Computed values

crystal	case	theory	remark	quadrupole coupling C_Q of ⁷¹Ga [MHz]
reduced-density amorphous InGaZnO4 (ρ = 5.53 g cm⁻³)	Ga atom (bonded to 5 O; 3.94 Å from the defect) at an O vacancy (charge 0; the missing O was bonded to 2 In and 1 Ga; nearest metals In at 1.5 Å, In at 2.0 Å, Ga at 2.9 Å, Ga at 3.2 Å and In at 3.2 Å)	HSE06 on r2SCAN geometries	such values missed their lab check; a learned potential made the glass	23.4